Computed values

| formula | system | theory | remark | O 1s binding energy shift without final-state effects, relative to the O average in the defect-free film [eV] | initial-state chemical shift of the O 1s XPS binding energy from the same atom's defect-free value [eV] |
|---|---|---|---|---|---|
| amorphous InGaZnO4 generated with a cooling rate of 270 K/ps | O atom (bonded to 1 In, 1 Ga and 1 Zn; 3.40 Å from the defect) at an O vacancy holding two H (charge +2; as one H on metal and a hydroxyl; the missing O was bonded to 2 In and 1 Ga; nearest metals Ga at 1.8 Å, In at 2.4 Å, Zn at 2.9 Å, In at 3.0 Å and In at 3.7 Å) | r²SCAN | not checked against measurements; a learned potential made the glass; without the cell's charged background, about 0.2 eV higher per unit of positive charge; with the core hole its sign may differ | 0.08 | 0.05 |